DFT results

Al2 Ca3 Cr3 O12 (Ia-3d) / r2SCANh / largest atomic moment 1.52 μB / magnetisation 0.31 T
Fe1 Ta1 Te3 (P21/m) / r2SCAN+rVV10 / largest atomic moment 2.78 μB / magnetisation 0.00 T / lead of parallel spins over the best other order -92 meV per magnetic atom
Cr1 Li1 N2 (I-42d) / SCAN / largest atomic moment 1.01 μB / magnetisation 0.27 T / size of the spin polarisation at Fermi level 100 % / lead of parallel spins over the best other order 70 meV per magnetic atom
ordered Sr0.5Ca0.5NiH3 (Amm2) / r2SCAN / largest atomic moment 0.35 μB / magnetisation 0.00 T